formula, symmetry, system, method, remark, result, measured
AgIn, P3m1, "under biaxial strain of +2.4% in the (0001) plane, other dimensions fixed", DFT-r2SCAN, "doubtful: the k-mesh, or the interpolation on it, may be too coarse", DOS within ~0.2 eV of EF 0.335 states/eV per atom, -
Cr3GaB4, Pmmm, -, DFT-PBE, -, DOS within ~0.2 eV of EF 0.572 states/eV per atom, -
ordered Sn0.3Si0.7, R3m, -2% isotropic strain within the (0001) plane, DFT-r2SCAN, doubtful, DOS within ~0.2 eV of EF 0.068 states/eV per atom, -
Li2InSn, Fm-3m, -, DFT (LDA), -, DOS within ~0.2 eV of EF 0.298 states/eV per atom, -
BiFeO3, R3m, -, DFT-PBE, -, DOS within ~0.2 eV of EF 0.527 states/eV per atom; spin polarisation near the Fermi level -57.01 %; highest spin moment of any atom 2.689 μB, BiFeO3 (R3c): ordered moment = 3.75 μB (for Fe)
HfNb3WC5, R3m, -, DFT-PBE, -, DOS within ~0.2 eV of EF 0.306 states/eV per atom, -
tetragonal WSi2, -, -0.75% uniaxial strain parallel to [100], rSCAN, -, DOS within ~0.2 eV of EF 0.068 states/eV per atom; E(ε) − E(0) 0.943 meV/atom; uniaxial tensile stress (negative in compression) -3.114 GPa, -
InGa2N2As, P3m1, -, revPBE+D3(BJ), -, DOS within ~0.2 eV of EF 0.110 states/eV per atom, -
NbMoSe3Te, P3m1, +1% isotropic strain within the (0001) plane, DFT (LDA), -, DOS within ~0.2 eV of EF 0.572 states/eV per atom, -
B2 NiAl, Pm-3m, -, DFT-PBE, -, DOS within ~0.2 eV of EF 0.427 states/eV per atom; mean magnitude of the group velocity on the Fermi surface 7.215 10⁵ m/s, -
CoW, Pmma, -, revPBE, -, DOS within ~0.2 eV of EF 0.844 states/eV per atom; mean magnitude of the group velocity on the Fermi surface 3.787 10⁵ m/s, -
MoVN2, P4/mmm, -, WC, -, DOS within ~0.2 eV of EF 0.804 states/eV per atom; mean magnitude of the group velocity on the Fermi surface 3.890 10⁵ m/s, -
L12 LaSn3, Pm-3m, -, PBEsol+D3, doubtful, DOS within ~0.2 eV of EF 0.567 states/eV per atom; mean magnitude of the group velocity on the Fermi surface 6.440 10⁵ m/s, -
HfWN2, P-3m1, +1% biaxial strain in the (10-10) plane, WC, -, DOS within ~0.2 eV of EF 0.209 states/eV per atom; mean magnitude of the group velocity on the Fermi surface 4.241 10⁵ m/s, -
Cr3MnSi4, R3, -0.8% isotropic strain within the (0001) plane, LAK, -, DOS within ~0.2 eV of EF 0.512 states/eV per atom; spin polarisation near the Fermi level 25.12 %, -
TaWO4, -, 2D form, DFT-PBE, doubtful, DOS within ~0.2 eV of EF 0.283 states/eV per atom, -
LuIn3, Pm-3m, -, r2SCAN+SOC, -, DOS within ~0.2 eV of EF 0.414 states/eV per atom; polycrystalline shear modulus in the Voigt-Reuss-Hill approximation 27.41 GPa; E_VRH 71.75 GPa; single-crystal elastic constant C11 98.92 GPa; single-crystal elastic constant C12 44.27 GPa; single-crystal elastic constant C44 27.47 GPa, -
NbVN2, P4/mmm, -, DFT-PBEsol, -, DOS within ~0.2 eV of EF 0.712 states/eV per atom; mean magnitude of the group velocity on the Fermi surface 4.858 10⁵ m/s, -
Mn6GaSn, P-6m2, +1.6% uniaxial strain parallel to [0001], DFT-r2SCAN, -, DOS within ~0.2 eV of EF 0.871 states/eV per atom; spin polarisation near the Fermi level -20.05 %; highest spin moment of any atom 2.479 μB, -
Bi2RuFeO6, R3, +1.2% uniaxial strain parallel to [0001], DFT-PBEsol, -, DOS within ~0.2 eV of EF 0.681 states/eV per atom; spin polarisation near the Fermi level 23.28 %; highest spin moment of any atom 3.606 μB; E(ε) − E(0) 0.183 meV/atom; uniaxial tensile stress (negative in compression) 0.685 GPa, -
L12 MnPd3, Pm-3m, -, DFT (LDA), -, DOS within ~0.2 eV of EF 1.161 states/eV per atom; mean magnitude of the group velocity on the Fermi surface 2.860 10⁵ m/s; spin polarisation near the Fermi level 6.10 %; highest spin moment of any atom 3.774 μB, "MnPd3 (long-period Cu3Au-type superlattice, I4/mmm): ordered moment = 4.1 μB (powder, for Mn, neutron diffraction)"
Ag2Cu3NiSn2, Amm2, -1% isotropic strain within the (001) plane, DFT-PBEsol, -, DOS within ~0.2 eV of EF 0.384 states/eV per atom; average in-plane stress (tensile positive) -1.574 GPa, -
Zr2Ge2PF, P4mm, -, rev-vdW-DF2, doubtful, DOS within ~0.2 eV of EF 0.292 states/eV per atom, -
LaIrP, I41md, -, optB88-vdW, -, DOS within ~0.2 eV of EF 0.624 states/eV per atom, -
WCoNiSi6, P3m1, under 2.5 GPa pressure, DFT (LDA), -, DOS within ~0.2 eV of EF 0.275 states/eV per atom, -
Si2Bi2O, I4/mmm, under 3 GPa pressure, MS2, -, DOS within ~0.2 eV of EF 0.359 states/eV per atom, -
BiTiO3, R3m, -, DFT-PBE, -, DOS within ~0.2 eV of EF 0.666 states/eV per atom, -
Mn6AuZnN2, P4/mmm, -, DFT-PBEsol, -, DOS within ~0.2 eV of EF 0.747 states/eV per atom; spin polarisation near the Fermi level -10.52 %; highest spin moment of any atom 2.791 μB, -
EuSrVO4, I4mm, -, DFT-PBEsol, doubtful, DOS within ~0.2 eV of EF 0.778 states/eV per atom; spin polarisation near the Fermi level 91.33 %, -
PdAu6AgIn2, P3m1, under 1 GPa pressure, DFT-PBE, doubtful, DOS within ~0.2 eV of EF 0.340 states/eV per atom, -
AuCuSnBi, P2/m, +1.6% uniaxial strain along [010], DFT-PBE, -, DOS within ~0.2 eV of EF 0.400 states/eV per atom; E(ε) − E(0) 0.641 meV/atom, -
TiSe2, -, "2D form, both in-plane lattice constants changed by +1%", LDA (VWN)+SOC, -, DOS within ~0.2 eV of EF 0.268 states/eV per atom, -